At the DFT-HSE06 level, NaGd2Al3Si2O12 (I41/acd) shows a calculated VBM–CBM gap of 5.77 eV.
According to DFT-HSE06, Ag20Bi3RuF32 (I-42m) has a calculated VBM–CBM gap of 2.29 eV.
At the DFT-HSE06 level, RhZn6GaSb8 (P1) shows a calculated VBM–CBM gap of 0.00 eV.
At the r2SCANh level, Ba5In3HfTa3O18 (C2/m) shows a calculated VBM–CBM gap of 3.85 eV.
According to DFT-HSE06, SrO2 (C2/c) has a calculated VBM–CBM gap of 5.15 eV.
According to DFT-r2SCAN, EuY17Ga5SiO36 (Cm) has a calculated VBM–CBM gap of 0.00 eV.
According to r2SCAN+rVV10, Cs2MgTe2 (P-4m2) has a calculated VBM–CBM gap of 1.65 eV.
According to DFT-HSE06, TlSr5Zn12O18 (Pm) has a calculated VBM–CBM gap of 2.34 eV.
At the r2SCAN+rVV10 level, NiO2 (Pnnm) shows a calculated VBM–CBM gap of 0.00 eV.
According to r2SCAN+U, Mo31SiO47N (P1) has a calculated VBM–CBM gap of 2.79 eV.
At the r2SCANh level, Ti8SbSi15O47F (P1) shows a calculated VBM–CBM gap of 3.35 eV.
At the DFT-HSE06 level, Mg2AuO2Cl (R-3m) shows a calculated VBM–CBM gap of 3.27 eV.
At the evGW0 level, Li2CaTiO4 (I-42m) shows a calculated VBM–CBM gap of 7.84 eV.
At the DD-RSH-CAM with spin-orbit coupling level, MgCdHfS4 (Imma) shows a calculated VBM–CBM gap of 2.20 eV.
At the DFT-HSE06 level, Li6InN3 (Pnma) shows a calculated VBM–CBM gap of 2.61 eV.
According to DFT-HSE06, Cu10MnPd(PO4)4 (P1) has a calculated VBM–CBM gap of 1.39 eV.
At the DFT-r2SCAN level, Tl15Sr16AuBr32Cl16 (P2) shows a calculated VBM–CBM gap of 3.53 eV.
According to DD-RSH-CAM with spin-orbit coupling, LaBN2 (P-1) has a calculated VBM–CBM gap of 3.62 eV.
According to DFT-r2SCAN, Dy2Pd2O7 (Fd-3m) (remark: 4f levels left out) has a calculated VBM–CBM gap of 1.29 eV.
At the DFT-r2SCAN level, Cs4SnTe3Se (Pnma) shows a calculated VBM–CBM gap of 1.77 eV.
According to GW (G0W0 from r2SCAN), In2AsP (I-42d) (start: r²SCAN) has a calculated VBM–CBM gap of 0.81 eV.
According to DFT-HSE06, Sr8Zn4Ta3SbO20F4 (P1) has a calculated VBM–CBM gap of 5.36 eV.
According to r2SCAN+rVV10, Rh2Bi (P63/mmc) has a calculated VBM–CBM gap of 0.00 eV.
According to DD-r2SCANH with spin-orbit coupling, Ca2Hf3O8 (C2/m) has a calculated VBM–CBM gap of 7.21 eV.